| formula | space group | case | theory | remark | result |
|---|---|---|---|---|---|
| reaction of YCl3 with N2H4 to form Y(NH2NH)Cl2 and HCl in the gas phase | - | - | ωB97X-D3(BJ) | - | first reactant's reacting Y–Cl bond length 2.43 Å; Mayer bond order (MBO) of the reactive Y–Cl bond in the first reactant 1.02; q_Hirshfeld(Y) in the first reactant 0.87 e; H–N interatomic distance for the bond undergoing reaction in the second reactant 1.02 Å; MBO of the reacting H–N bond in reactant 2 0.99 |
| α-cristobalite SiO2(101) with 4.9 single silanols per nm² | - | gain peak (mostly the rock of CH3 bonded to N; the higher in wavenumber of 2 such) in the infrared difference spectrum (after less before, reacting groups only, field normal to the surface, 20 cm-1 line width) of the step O-SiMe3* + Sn(NMe2)4 → O-Sn(NMe2)3* + SiMe3(NMe2) (earlier: SiMe3(NMe2) binds at O-H and loses NMe2 as HNMe2), 1.6 nm² cell | r²SCAN+rVV10 | such values missed their lab check in r2SCAN+rVV10; the product may have lower forms | harmonic frequency 1145 cm^-1 |
| VN | P-6m2, No. 187 | solute Be atoms, chemical potentials bounded by the elemental phases or spontaneous vacancy formation, competing compounds not considered | DFT-r2SCAN | not checked against measurements; a structure wasn't relaxed in its final electronic state | equilibrium activation energy for diffusion by the interstitial mechanism, relative to its most stable site (V-rich limit) 5.07 eV; equilibrium activation energy for diffusion by the interstitial mechanism, relative to its most stable site (N-rich limit) 6.17 eV |
| normal Si–Si bond in the vicinity of the Si0.5Ge0.5(001)/SiO2 interface (Si0.5Ge0.5 at the in-plane lattice constant of Si) | - | 1.5 Å into the Si0.5Ge0.5 from interface 1, at a site bonded to 1 Ge + 1 O + 2 Si | HISS | one site in one model; shallow levels aren't counted | stable charge state q for EF anywhere in the Si0.5Ge0.5 band gap 0.00 e |
| Ge dangling bond (backed by three Si) with added F near the interface of SiO2 on relaxed Si0.75Ge0.25(001) | - | Si0.75Ge0.25 side of interface 2, d = 0.6 Å | HISS | one site in one model; the site was built around H, so may be tight; a lower structure may be missing; not checked against measurements | reaction energy ΔE of passivation by atom exchange with F2 molecules, for a Fermi level in the middle of the Si0.75Ge0.25 band gap (ΔE < 0 if exothermic) -3.95 eV; passivation reaction energy (negative if exothermic) from HF, releasing 1/2 H2, Fermi level at mid-gap of Si0.75Ge0.25 -0.91 eV |
| wurtzite-phase ZnO (0001) layer between two grounded Hf-terminated HfN (111) contacts | - | film with 8 cation planes, rocksalt HfN coherently strained to it, no domain walls | PBEsol on r²SCAN+rVV10 geometries | the same calculation in r2SCAN+rVV10 missed its lab check; an interface reacted; sensitive to the k-mesh; a band edge is near the Fermi level in r2SCAN+rVV10, so carriers may spill into the film; includes any change in the interface's bonding | Φn(P away from electrode) − Φn(P toward electrode) 0.17 eV |
| gaseous MgMe(NH2) | - | name: amido(methyl)magnesium | binary-encounter-Bethe (BEB) theory on G0W0 levels//ωB97X-D3(BJ) | not checked against measurements | incident electron energy at maximum ionization cross section 64 eV |
| F_O defect in a-In-Ga-Zn-O with a cation ratio of In:Ga:Zn = 1:3:2 | - | - | DD-PBE0 | a learned potential made the glass; not checked against measurements; a lower hop is often missed; one hop doesn't show how mobile it is; the sites that gave a value needn't be typical | SD of the lowest hop barrier over sites, F hopping at charge +1 0.45 eV |
| Pca2₁ ZrO2 with 6.25% Sn on the cation sites | - | biaxially strained (-2%) (111) film, one Zr30Sn2O64 special quasi-random supercell, monodomain state, direction 1 the long axis and direction 3 the polar axis, with P measured from fluorite | DFT-PBEsol | not checked against measurements | C11 398 GPa; C22 381 GPa; C33 356 GPa; C23 129 GPa; C13 125 GPa; C12 169 GPa |
| bare GaN(10-10) | - | reaction ZnEt2 → ZnEt* + Et* (dissociative adsorption), simulation box cross-sectional area: 0.99 nm2 | r²SCAN+rVV10 | this method missed its lab check on barriers; no saddle was found; the barrier from the intact adsorbed state is unknown | activation barrier from the start of the path 0.00 eV |
| amorphous Ga2O3 | - | Ga atom (bonded to 4 O; to 5 O without the defect; 2.29 Å from the defect) at an O vacancy holding one H (charge +1; as H on metal; the missing O was bonded to 3 Ga; nearest metals Ga at 1.7 Å, Ga at 1.9 Å, Ga at 2.3 Å, Ga at 3.0 Å and Ga at 3.7 Å) | HSE06 on r²SCAN geometries | such values missed their lab check; a learned potential made the glass | C_Q(⁷¹Ga) 11.8 MHz |
| cubic diamond (C) | - | substitutional beryllium (Be_C), charge +1, spin 3/2, about Td symmetry, nucleus: C with 4 C at 1.54 Å, 4.36 Å from the atom with the most spin, mean of 12 alike | DD-PBE0 on HSE06 geometries | - | isotropic ¹³C hyperfine coupling constant -1.11 MHz; dipolar ¹³C hyperfine coupling constant T (A∥ = a_iso + 2T) 0.23 MHz; Voronoi spin population of the atom 0.002 electrons |
| interstitial H in amorphous In2O3 (in cells of 150 atoms) | - | mean over sites | HSE06 (relaxed in HSE06) | a learned potential made the glass; not checked against measurements; leaves out levels buried in the valence band, so may be too shallow; some of its traps are shallow in r2SCAN, and may ionise in a larger cell | εKS − ε_CBM for the occupied defect state, charge -1, hydroxyl with two trapped electrons beside it -0.56 eV |
| amorphous InZnO_x (In/Zn = 1/1) | - | O atom (bonded to 2 In and 2 Zn; 2.66 Å from the defect) at interstitial H (charge +1; as a hydroxyl; nearest metals Zn at 2.5 Å, Zn at 2.5 Å, In at 2.7 Å, In at 3.0 Å and In at 3.0 Å) | DFT-r2SCAN | such values missed their lab check; a learned potential made the glass | nuclear quadrupole coupling constant C_Q of ¹⁷O -2.41 MHz; EFG asymmetry parameter η 0.38 |
| distorted-rutile NbO2 | I41/a, No. 88 | carbon on the oxygen site (C_O), site 16f (3 × Nb, mean bond length 2.04 Å) | DFT-r2SCAN | - | closest carbon–niobium distance, charge state 0 1.96 Å; carbon displacement from the lattice site in the 0 charge state 0.18 Å; closest carbon–niobium distance, charge state -1 1.97 Å; carbon displacement from the lattice site in the -1 charge state 0.18 Å; closest carbon–niobium distance, charge state -2 1.93 Å; carbon displacement from the lattice site in the -2 charge state 0.25 Å |
| monoclinic ZrO2 | P21/c | Cl on O's site next to Ge on Zr's site, charge 0, spin 1/2, on the O site with 3 Zr at a mean 2.09 Å, about C1 symmetry, nucleus: Zr with 6 O at 2.05 to 2.24 Å and 1 Cl at 2.44 Å, 4.57 Å from the atom with the most spin | PBEsol on HSE06 geometries | this charge is never the stable one; the isotropic part is numerically unsure by about 3 MHz; the isotropic part lacks core polarization | ⁹¹Zr isotropic hyperfine coupling constant -7.73 MHz |